First-principles data

bare molybdenum(110), Mo(CO)6 adsorbed on a full inhibitor layer of ethanethiol (bound by EtSH → C2H5S* + ½ H2; 5.9 per nm²), less one molecule per cell,, 1.54 nm² cell; r²SCAN+rVV10 (remark: not checked against measurements); adsorption energy of the intact molecule, negative when bound: -0.35 eV
bare copper(111), Mo(CO)6 adsorbed, 0.88 nm² cell; rev-vdW-DF2//r²SCAN+rVV10 (remark: this method missed its lab check on desorption); adsorption energy of the intact molecule, negative when bound: -0.03 eV
amorphous SiO2 with 4.1×10¹⁴ OH/cm², hexanethiol adsorbed, 1.45 nm² cell; optB88-vdW//r²SCAN+rVV10 (remark: not checked against measurements; one patch of a glass that a learned potential made; the slab has a lower form); adsorption energy of the intact molecule, negative when bound: -1.29 eV
clean TiN(100), tetrakis(dimethylamido)hafnium adsorbed on a full inhibitor layer of trimethoxy(propyl)silane (bound by Si(nPr)(OMe)3 → SiC5H13O2* + CH3O*; 1.7 per nm²), 1.78 nm² cell; rev-vdW-DF2//r²SCAN+rVV10 (remark: not checked against measurements; its electronic state is in doubt); adsorption energy of the intact molecule, negative when bound: -0.55 eV
a-Si3N4 with 4.3 NH2/nm² and 4.3 NH/nm², bis(ethylcyclopentadienyl)ruthenium adsorbed on a full inhibitor layer of pivalic acid (bound by tBuCOOH + NH2* → C5H9O2* + NH3; 3.4 per nm²), less one molecule per cell,, 1.16 nm² cell; rev-vdW-DF2//r²SCAN+rVV10 (remark: not checked against measurements; one patch of a glass that a learned potential made; the slab has a lower form); adsorption energy of the intact molecule, negative when bound: -0.74 eV
bare ruthenium(0001), (2,4-dimethylpentadienyl)(ethylcyclopentadienyl)ruthenium adsorbed, 1.01 nm² cell; rev-vdW-DF2//r²SCAN+rVV10 (remark: this method missed its lab check on desorption; crowded by its periodic images; the adsorbed molecule has a nearly broken bond); adsorption energy of the intact molecule, negative when bound: -2.71 eV
amorphous Al2O3 with 7.2×10¹⁴ OH/cm², 1,3-diisopropylimidazol-2-ylidene adsorbed, 2.22 nm² cell; r²SCAN+rVV10 (remark: not checked against measurements; one patch of a glass that a learned potential made; the slab has a lower form); adsorption energy of the intact molecule, negative when bound: -2.09 eV
bare tungsten(110), methoxo(methyl)bis(methylcyclopentadienyl)hafnium adsorbed on a full inhibitor layer of trimethoxy(propyl)silane (bound by Si(nPr)(OMe)3 → SiC5H13O2* + CH2O* + ½ H2; 2.0 per nm²), 1.48 nm² cell; optB88-vdW//r²SCAN+rVV10 (remark: not checked against measurements); adsorption energy of the intact molecule, negative when bound: -1.39 eV